Formula; System; Theory; Remark; Result
dissociation of adsorbed (CH3)2NNH2 into adsorbed CH3N(CH2)NH2 and H on Rh(111) at an EtCp precoverage of 1.9 nm⁻²; A = 1.57 nm²; harmonic transition-state theory on optB88-vdW//rev-vdW-DF2; "the same calculation in rev-vdW-DF2 missed its lab check on clean surfaces' barriers; may be too fast, as any rise to the separated fragments isn't counted"; "log10 k_fwd (s⁻¹) at 200 °C 5.7; log10 k_fwd (s⁻¹) at 300 °C 7.0; log10 k_fwd (s⁻¹) at 400 °C 7.9"
TiCpCl3 adsorbed on Al-terminated Al3Ti(110) precovered with 7.1 CH3 per nm²; A = 1.4 nm²; rev-vdW-DF2; "this method missed its lab check on clean surfaces; an adsorbed state may be short-lived; the layer has a lower arrangement that the search missed; the layer is metastable"; ΔE_ads (negative for stable adsorption) -0.46 eV
the reaction H2O* → OH* + H* on Ir(211) precovered with 1.6 (EtCp) per nm²; 1.82 nm² cell; optB88-vdW//rev-vdW-DF2; "the same calculation in rev-vdW-DF2 missed its lab check on clean surfaces' barriers; any barrier to entering the layer is left out"; apparent activation energy relative to the gas-phase reactant -0.12 eV
pristine Ta(110); ordered monolayer of the alcohol C8H18O (R-OH → RO* + ½ H2, R = octyl), coverage 5.21 molecules nm⁻², 2 per surface cell; rev-vdW-DF2; not checked against measurements; "SAM formation energy per molecule vs the unfunctionalized surface and gas-phase precursor (negative if exothermic) -2.66 eV; area-normalized reaction energy with respect to the uncoated substrate and the vapor (negative values favorable) -13.9 eV/nm²; substrate work function before coating 5.00 eV"